Simulation summary

According to LDA, tetragonal Cs₂TlCl₅(100) (space group I4mm, tetragonal) (thickness t = 11.6 Å) has a CBM depth below vacuum of 4.69 eV. According to r²SCAN+SOC, the (010) surface of IrSi (space group P21/c) (20.5 Å film) has an electronic DOS in a window of about ±0.2 eV centered on the Fermi energy of 0.196 states/eV per atom.